Relaxed structures from a DFT study of interstitial Co at the 90° Shockley partial in Ge (Fd-3m)

They can include metastable forms and reference structures, such as a clean host or a free molecule. Learned potentials proposed many of the starting structures, and made any amorphous part.

The defect in the dipole's cell (CoGe576, charge +1, net moment 2 μB), relaxed in r2SCAN:
577
Lattice="19.6782 -19.7375 0.0104 21.9969 19.7375 -0.0297 0 0 16.0607" pbc="T T T"
Ge 20.507 -16.856 0.015
Ge 22.787 -16.018 0.013
Ge 15.738 -13.565 0.012
Ge 22.696 -13.56 0.009
Ge 18.057 -12.738 0.014
Ge 24.975 -12.694 0.007
Ge 11.012 -10.293 0.016
Ge 18.022 -10.271 0.01
Ge 24.948 -10.252 0.003
Ge 20.344 -9.454 0.008
Ge 20.37 -6.993 0.008
Ge 27.271 -6.995 -0.005
Ge 15.731 -6.162 0.002
Ge 22.697 -6.174 0.004
Ge 29.577 -6.193 0.017
Ge 8.614 -6.143 0.009
Ge 15.827 -3.693 0.003
Ge 22.788 -3.712 0.005
Ge 29.616 -3.747 0.026
Ge 3.83 -2.877 0.02
Ge 18.199 -2.886 0.002
Ge 25.134 -2.933 0
Ge 18.5 -0.433 0.009
Ge 1.129 0.415 0.031
Ge 20.831 0.41 -0.012
Ge 35.533 2.818 0.003
Ge 7.673 2.918 -0.005
Ge 21.129 2.856 0.001
Ge 14.353 3.02 0.016
Ge 30.687 3.604 0.043
Ge 23.472 3.711 -0.001
Ge 37.834 3.707 -0.004
Ge 16.655 3.767 0.003
Ge 30.658 6.104 0.015
Ge 16.717 6.203 0.006
Ge 23.617 6.177 -0.001
Ge 33.011 6.939 -0.01
Ge 19.022 7.01 -0.002
Ge 25.952 6.991 0.001
Ge 12.158 9.459 -0.014
Ge 19.045 9.457 0.001
Ge 25.983 9.458 -0.002
Ge 14.457 10.256 0.022
Ge 21.349 10.285 -0.007
Ge 28.319 10.264 0.01
Ge 21.315 12.742 -0.01
Ge 28.291 12.742 -0.005
Ge 16.721 13.507 -0.016
Ge 23.62 13.566 -0.012
Ge 23.525 16.026 -0.013
Ge 18.897 16.834 -0.016
Ge 3.495 -0.413 0.082
Ge 7.949 0.45 0.072
Ge 14.434 12.688 0.056
Ge 31.926 -2.986 0.152
Ge 13.921 0.643 0.275
Ge 32.49 -0.646 0.681
Ge 11.602 0.65 1.304
Ge 34.799 -0.631 1.724
Ge 11.041 3.003 1.841
Ge 12.198 -6.083 1.943
Ge 12.231 -3.578 1.875
Ge 8.716 7.068 1.937
Ge 17.051 -16.855 2.022
Ge 19.344 -16.015 2.024
Ge 19.237 -13.558 2.018
Ge 26.125 -13.526 1.999
Ge 14.51 -12.795 2.019
Ge 21.539 -12.733 2.015
Ge 14.504 -10.298 2.011
Ge 21.504 -10.276 2.012
Ge 28.377 -10.248 1.982
Ge 16.842 -9.465 2.02
Ge 30.69 -9.494 2.002
Ge 9.842 -9.436 2.026
Ge 23.807 -9.442 2.013
Ge 30.684 -7.075 2.009
Ge 16.873 -6.986 2.022
Ge 23.833 -6.991 2.012
Ge 9.844 -6.926 2.012
Ge 19.218 -6.175 2.018
Ge 26.145 -6.177 2.005
Ge 5.034 -3.687 2.034
Ge 19.318 -3.708 2.022
Ge 26.245 -3.724 2.021
Ge 35.225 -3.02 2.009
Ge 21.668 -2.885 2.013
Ge 28.554 -2.911 2.04
Ge 7.356 -2.826 2.043
Ge 14.675 -2.818 1.988
Ge 21.937 -0.428 1.986
Ge 28.806 -0.447 1.969
Ge 17.483 0.423 2.041
Ge 24.315 0.39 1.955
Ge 39.371 0.419 1.986
Ge 4.265 2.886 2.014
Ge 17.71 2.88 2.014
Ge 24.625 2.87 2.038
Ge 34.188 3.532 2.002
Ge 20.032 3.709 2.011
Ge 27.065 3.659 1.997
Ge 6.509 3.769 1.979
Ge 13.27 3.9 1.997
Ge 27.128 6.144 1.99
Ge 34.166 6.053 1.994
Ge 20.141 6.166 2.006
Ge 13.297 6.305 2.01
Ge 29.496 6.924 2.042
Ge 15.606 7.037 2.014
Ge 22.46 6.998 2.003
Ge 29.509 9.43 2.016
Ge 15.61 9.464 2.025
Ge 22.499 9.461 2.002
Ge 17.902 10.282 2.008
Ge 24.82 10.284 2.004
Ge 17.866 12.725 2.006
Ge 24.795 12.751 2.001
Ge 20.153 13.556 2
Ge 27.116 13.582 2.003
Ge 20.054 16.006 1.991
Ge 22.332 16.847 1.992
Ge 22.019 19.309 2.002
Ge 32.972 -6.281 2.102
Ge 15.171 -0.386 2.086
Ge 4.67 0.435 2.088
Ge 31.731 2.755 2.127
Ge 32.96 -3.858 2.161
Ge 7.084 -0.355 2.196
Ge 31.106 0.349 2.413
Ge 11.737 -0.356 3.608
Ge 35.764 0.351 3.827
Ge 11.129 -2.765 3.91
Ge 38.178 -0.439 3.935
Ge 27.665 0.378 3.946
Ge 9.886 3.856 3.862
Ge 9.872 6.279 3.921
Ge 20.516 -16.852 4.031
Ge 22.794 -16.01 4.032
Ge 15.731 -13.584 4.021
Ge 22.692 -13.56 4.023
Ge 18.051 -12.752 4.023
Ge 24.979 -12.729 4.017
Ge 11.009 -10.303 4.028
Ge 18.023 -10.285 4.022
Ge 24.94 -10.286 4.016
Ge 20.344 -9.463 4.02
Ge 27.232 -9.468 3.998
Ge 13.337 -9.43 4.009
Ge 20.375 -7.001 4.019
Ge 27.236 -7.041 4.012
Ge 13.35 -6.925 3.986
Ge 29.544 -6.306 4.012
Ge 22.695 -6.171 4.018
Ge 8.684 -6.055 4.031
Ge 15.712 -6.133 4.027
Ge 29.574 -3.901 4.027
Ge 36.337 -3.772 4.043
Ge 15.784 -3.651 4.035
Ge 22.797 -3.714 4.016
Ge 8.67 -3.533 4.023
Ge 3.801 -2.887 4.031
Ge 18.178 -2.867 4.031
Ge 25.119 -2.889 4.012
Ge 3.477 -0.423 4.037
Ge 25.358 -0.432 3.994
Ge 1.15 0.424 4.011
Ge 20.865 0.411 4.039
Ge 28.17 2.802 4.043
Ge 35.496 2.822 3.983
Ge 14.29 2.909 3.981
Ge 21.148 2.867 4.014
Ge 7.621 3.017 4.014
Ge 16.602 3.714 4.018
Ge 23.487 3.723 4.046
Ge 37.817 3.685 3.99
Ge 16.695 6.167 4.02
Ge 23.622 6.187 4.007
Ge 33.003 6.924 4.012
Ge 19.005 6.986 4.013
Ge 25.971 6.984 4.004
Ge 12.159 7.074 4.014
Ge 19.035 9.437 4.01
Ge 12.152 9.492 4.021
Ge 26.005 9.465 4.004
Ge 14.465 10.246 4.041
Ge 21.338 10.271 4.011
Ge 28.343 10.298 4.014
Ge 21.306 12.728 4.008
Ge 28.339 12.795 4.005
Ge 16.719 13.523 4.024
Ge 23.608 13.554 4.006
Ge 23.504 16.011 3.999
Ge 18.903 16.847 3.998
Ge 18.491 -0.414 4.087
Ge 14.03 0.447 4.064
Ge 30.649 6.08 4.083
Ge 14.45 12.667 4.076
Ge 31.803 -3.007 4.182
Ge 30.615 3.576 4.151
Ge 8.049 0.629 4.3
Ge 31.241 -0.655 4.719
Ge 10.358 0.641 5.342
Ge 28.922 -0.649 5.752
Ge 39.352 0.409 5.942
Ge 10.92 2.983 5.87
Ge 17.022 -16.865 6.033
Ge 19.324 -16.029 6.037
Ge 19.226 -13.569 6.035
Ge 26.123 -13.51 6.039
Ge 14.556 -12.742 6.028
Ge 21.53 -12.744 6.033
Ge 14.528 -10.264 6.014
Ge 21.492 -10.287 6.031
Ge 28.385 -10.258 6.001
Ge 23.796 -9.46 6.022
Ge 30.684 -9.46 6.037
Ge 9.84 -9.443 6.037
Ge 16.861 -9.449 6.026
Ge 16.89 -6.98 6.023
Ge 23.815 -7.013 6.026
Ge 30.68 -7.039 6.044
Ge 9.844 -6.937 6.034
Ge 19.231 -6.17 6.025
Ge 26.12 -6.207 6.018
Ge 12.192 -6.091 6.01
Ge 26.182 -3.771 6.023
Ge 5.017 -3.71 6.028
Ge 19.338 -3.709 6.024
Ge 12.219 -3.588 5.985
Ge 28.485 -3.026 6.008
Ge 21.685 -2.878 6.024
Ge 35.173 -2.922 6.028
Ge 7.318 -2.822 6.02
Ge 34.897 -0.454 5.951
Ge 21.981 -0.427 6.036
Ge 24.314 0.419 6.016
Ge 4.272 2.899 6.028
Ge 17.699 2.873 6.029
Ge 24.643 2.87 6.031
Ge 13.23 3.745 5.997
Ge 20.03 3.701 6.023
Ge 27.012 3.691 6.021
Ge 34.32 3.665 6.025
Ge 6.521 3.793 6.043
Ge 34.234 6.141 6.015
Ge 13.265 6.191 6.006
Ge 20.14 6.162 6.019
Ge 27.115 6.159 6.023
Ge 8.732 7.047 5.956
Ge 15.572 6.992 6.028
Ge 22.463 6.99 6.02
Ge 15.593 9.431 6.045
Ge 22.498 9.452 6.017
Ge 29.5 9.454 6.03
Ge 17.894 10.248 6.02
Ge 24.822 10.266 6.014
Ge 17.87 12.69 6.016
Ge 24.791 12.734 6.01
Ge 20.148 13.556 6.013
Ge 27.109 13.562 6.012
Ge 20.06 16.014 6.009
Ge 22.341 16.851 6.008
Ge 22.04 19.318 5.981
Ge 32.979 -6.267 6.088
Ge 32.957 -3.845 6.143
Ge 14.63 -2.815 6.068
Ge 6.804 -0.384 6.129
Ge 4.501 0.432 6.068
Ge 17.314 0.429 6.097
Ge 31.997 2.798 6.14
Ge 29.469 6.965 6.054
Ge 14.889 -0.347 6.203
Ge 32.619 0.386 6.431
Ge 10.228 -0.389 7.62
Ge 27.947 0.343 7.849
Ge 10.851 -2.802 7.916
Ge 36.043 0.381 7.924
Ge 9.889 3.843 7.912
Ge 20.507 -16.856 8.045
Ge 22.788 -16.018 8.044
Ge 15.738 -13.565 8.042
Ge 22.696 -13.56 8.04
Ge 18.056 -12.738 8.044
Ge 24.975 -12.694 8.037
Ge 11.01 -10.296 8.047
Ge 18.022 -10.271 8.04
Ge 24.948 -10.251 8.034
Ge 13.347 -9.455 8.024
Ge 20.344 -9.452 8.038
Ge 27.249 -9.433 8.009
Ge 13.377 -6.967 8.001
Ge 20.373 -6.99 8.038
Ge 27.269 -6.993 8.025
Ge 15.731 -6.161 8.032
Ge 22.698 -6.167 8.034
Ge 29.576 -6.193 8.047
Ge 8.613 -6.143 8.039
Ge 36.326 -3.796 8.01
Ge 8.528 -3.667 8.028
Ge 15.831 -3.691 8.033
Ge 22.803 -3.705 8.035
Ge 18.203 -2.881 8.032
Ge 25.134 -2.88 8.026
Ge 18.516 -0.429 8.039
Ge 25.522 -0.437 7.957
Ge 38.346 -0.437 7.985
Ge 20.85 0.417 8.019
Ge 28.216 2.81 7.985
Ge 35.529 2.818 8.034
Ge 7.673 2.918 8.025
Ge 21.148 2.868 8.031
Ge 14.354 3.021 8.046
Ge 23.494 3.705 8.028
Ge 37.831 3.707 8.026
Ge 16.656 3.768 8.033
Ge 30.655 6.089 8.044
Ge 16.718 6.203 8.036
Ge 23.61 6.166 8.028
Ge 9.865 6.265 7.965
Ge 33.003 6.936 8.02
Ge 12.163 7.04 8.008
Ge 19.023 7.009 8.028
Ge 25.952 6.976 8.031
Ge 25.984 9.446 8.028
Ge 12.158 9.46 8.016
Ge 19.046 9.457 8.031
Ge 21.349 10.286 8.023
Ge 28.318 10.261 8.04
Ge 21.315 12.742 8.021
Ge 28.291 12.74 8.026
Ge 16.721 13.507 8.014
Ge 23.621 13.564 8.019
Ge 23.525 16.025 8.017
Ge 18.897 16.833 8.015
Ge 29.613 -3.748 8.055
Ge 3.83 -2.877 8.051
Ge 3.496 -0.413 8.112
Ge 1.13 0.415 8.061
Ge 7.95 0.45 8.102
Ge 30.627 3.586 8.069
Ge 14.458 10.257 8.053
Ge 14.434 12.689 8.087
Ge 31.923 -2.986 8.183
Ge 13.922 0.643 8.305
Ge 32.488 -0.645 8.709
Ge 11.602 0.65 9.335
Ge 34.797 -0.632 9.752
Ge 12.232 -3.578 9.905
Ge 11.042 3.003 9.871
Ge 19.237 -13.558 10.048
Ge 26.125 -13.526 10.029
Ge 14.509 -12.795 10.049
Ge 21.539 -12.733 10.045
Ge 14.503 -10.299 10.041
Ge 21.504 -10.276 10.042
Ge 28.377 -10.248 10.012
Ge 16.842 -9.465 10.05
Ge 30.69 -9.493 10.032
Ge 23.806 -9.441 10.043
Ge 30.684 -7.075 10.039
Ge 23.834 -6.989 10.041
Ge 9.845 -6.926 10.042
Ge 19.219 -6.173 10.047
Ge 26.143 -6.171 10.034
Ge 12.198 -6.083 9.973
Ge 26.237 -3.717 10.034
Ge 35.225 -3.02 10.039
Ge 21.672 -2.879 10.038
Ge 14.676 -2.817 10.017
Ge 28.814 -0.454 9.983
Ge 21.962 -0.425 10.017
Ge 24.334 0.402 9.963
Ge 39.371 0.418 10.016
Ge 4.266 2.886 10.045
Ge 17.712 2.88 10.045
Ge 24.668 2.853 10.009
Ge 34.178 3.532 10.031
Ge 27.059 3.649 10.018
Ge 20.033 3.708 10.036
Ge 6.51 3.769 10.01
Ge 13.27 3.901 10.027
Ge 27.134 6.13 10.025
Ge 34.164 6.053 10.023
Ge 20.143 6.165 10.036
Ge 13.297 6.306 10.041
Ge 15.607 7.037 10.044
Ge 22.461 7.001 10.03
Ge 8.716 7.068 9.967
Ge 29.51 9.428 10.045
Ge 22.499 9.462 10.033
Ge 17.903 10.282 10.038
Ge 24.822 10.281 10.032
Ge 17.866 12.725 10.037
Ge 24.797 12.748 10.03
Ge 20.153 13.555 10.03
Ge 27.117 13.581 10.033
Ge 20.054 16.006 10.022
Ge 22.332 16.846 10.022
Ge 22.019 19.308 10.032
Ge 17.051 -16.855 10.051
Ge 19.344 -16.015 10.054
Ge 9.842 -9.436 10.056
Ge 16.874 -6.985 10.052
Ge 32.971 -6.28 10.133
Ge 5.035 -3.687 10.064
Ge 19.323 -3.706 10.051
Ge 28.549 -2.914 10.071
Ge 7.356 -2.826 10.073
Ge 15.174 -0.386 10.115
Ge 4.67 0.435 10.118
Ge 17.487 0.423 10.068
Ge 31.717 2.761 10.143
Ge 29.496 6.923 10.067
Ge 15.61 9.464 10.056
Ge 32.959 -3.857 10.191
Ge 7.084 -0.355 10.227
Ge 31.106 0.353 10.442
Ge 11.738 -0.356 11.638
Ge 11.129 -2.765 11.94
Ge 35.763 0.351 11.855
Ge 9.886 3.856 11.892
Ge 24.979 -12.729 12.047
Ge 24.94 -10.285 12.045
Ge 20.344 -9.463 12.049
Ge 27.232 -9.467 12.028
Ge 13.337 -9.43 12.039
Ge 20.375 -7.001 12.049
Ge 27.235 -7.04 12.038
Ge 13.35 -6.925 12.016
Ge 29.544 -6.307 12.043
Ge 22.695 -6.171 12.046
Ge 22.797 -3.714 12.041
Ge 25.118 -2.889 12.036
Ge 25.356 -0.432 12.004
Ge 38.178 -0.439 11.965
Ge 1.15 0.424 12.041
Ge 27.664 0.378 11.955
Ge 35.496 2.822 12.008
Ge 14.29 2.909 12.011
Ge 21.146 2.866 12.043
Ge 7.621 3.017 12.044
Ge 16.602 3.714 12.047
Ge 23.484 3.723 11.978
Ge 37.816 3.684 12.018
Ge 23.622 6.187 12.035
Ge 9.872 6.279 11.951
Ge 33.003 6.924 12.041
Ge 19.005 6.986 12.042
Ge 25.973 6.983 12.029
Ge 12.159 7.074 12.045
Ge 19.035 9.437 12.041
Ge 26.005 9.464 12.034
Ge 21.338 10.271 12.042
Ge 28.343 10.298 12.042
Ge 21.306 12.728 12.039
Ge 28.339 12.794 12.035
Ge 23.608 13.554 12.035
Ge 23.504 16.011 12.029
Ge 18.904 16.847 12.028
Ge 20.516 -16.851 12.061
Ge 22.793 -16.01 12.062
Ge 15.731 -13.585 12.05
Ge 22.692 -13.56 12.053
Ge 18.051 -12.752 12.053
Ge 11.009 -10.303 12.058
Ge 18.022 -10.285 12.051
Ge 8.684 -6.055 12.061
Ge 15.712 -6.133 12.057
Ge 29.574 -3.901 12.055
Ge 36.337 -3.772 12.073
Ge 15.784 -3.651 12.065
Ge 8.67 -3.533 12.053
Ge 3.801 -2.887 12.061
Ge 18.178 -2.867 12.059
Ge 3.477 -0.423 12.067
Ge 18.492 -0.414 12.116
Ge 14.031 0.447 12.093
Ge 20.866 0.41 12.058
Ge 28.171 2.801 12.062
Ge 30.649 6.081 12.109
Ge 16.695 6.167 12.05
Ge 12.152 9.493 12.052
Ge 14.465 10.246 12.071
Ge 14.45 12.668 12.106
Ge 16.72 13.523 12.054
Ge 31.803 -3.004 12.212
Ge 30.614 3.576 12.179
Ge 8.049 0.629 12.33
Ge 31.244 -0.65 12.747
Ge 10.358 0.641 13.372
Ge 28.912 -0.65 13.759
Ge 10.92 2.983 13.9
Ge 14.528 -10.264 14.044
Ge 28.385 -10.258 14.031
Ge 26.121 -6.212 14.048
Ge 12.192 -6.091 14.04
Ge 26.188 -3.775 14.039
Ge 12.218 -3.588 14.015
Ge 28.489 -3.027 14.039
Ge 21.682 -2.884 14.05
Ge 7.318 -2.822 14.05
Ge 34.898 -0.455 13.98
Ge 24.299 0.406 14.028
Ge 39.352 0.409 13.971
Ge 24.592 2.893 14
Ge 13.229 3.745 14.028
Ge 20.028 3.702 14.049
Ge 27.021 3.701 14.043
Ge 34.236 6.141 14.043
Ge 13.265 6.19 14.036
Ge 8.732 7.047 13.986
Ge 22.462 6.986 14.047
Ge 22.499 9.45 14.047
Ge 17.894 10.249 14.05
Ge 24.82 10.269 14.042
Ge 17.87 12.691 14.046
Ge 24.79 12.736 14.039
Ge 20.148 13.556 14.044
Ge 27.109 13.562 14.041
Ge 20.06 16.014 14.04
Ge 22.341 16.851 14.038
Ge 22.04 19.318 14.011
Ge 17.021 -16.865 14.062
Ge 19.324 -16.029 14.066
Ge 19.225 -13.569 14.065
Ge 26.123 -13.51 14.069
Ge 14.558 -12.742 14.058
Ge 21.53 -12.745 14.063
Ge 21.492 -10.288 14.06
Ge 23.796 -9.462 14.052
Ge 30.684 -9.46 14.067
Ge 9.841 -9.443 14.067
Ge 16.862 -9.45 14.056
Ge 16.888 -6.981 14.053
Ge 23.815 -7.014 14.054
Ge 30.68 -7.039 14.075
Ge 9.844 -6.937 14.064
Ge 32.979 -6.267 14.118
Ge 19.23 -6.173 14.055
Ge 5.016 -3.709 14.058
Ge 19.333 -3.712 14.054
Ge 35.174 -2.922 14.058
Ge 14.63 -2.816 14.098
Ge 21.959 -0.431 14.069
Ge 4.501 0.432 14.098
Ge 17.311 0.428 14.123
Ge 4.271 2.899 14.058
Ge 17.697 2.873 14.059
Ge 34.33 3.666 14.053
Ge 6.521 3.793 14.073
Ge 20.138 6.162 14.05
Ge 27.111 6.174 14.059
Ge 15.571 6.992 14.058
Ge 29.472 6.967 14.08
Ge 15.593 9.431 14.075
Ge 29.5 9.456 14.059
Ge 32.957 -3.845 14.171
Ge 6.803 -0.384 14.159
Ge 14.886 -0.348 14.232
Ge 32.009 2.794 14.156
Ge 32.62 0.383 14.464
Ge 10.227 -0.389 15.65
Ge 10.851 -2.802 15.947
Ge 27.964 0.335 15.875
Ge 9.888 3.843 15.942
Ge 27.249 -9.435 16.039
Ge 13.377 -6.966 16.031
Ge 36.326 -3.796 16.041
Ge 25.507 -0.482 15.987
Ge 38.347 -0.437 16.015
Ge 36.044 0.379 15.954
Co 25.766 2.048 16.011
Ge 28.261 2.831 16.015
Ge 9.865 6.264 15.995
Ge 12.163 7.039 16.039
Ge 13.349 -9.454 16.055
Ge 8.528 -3.667 16.059
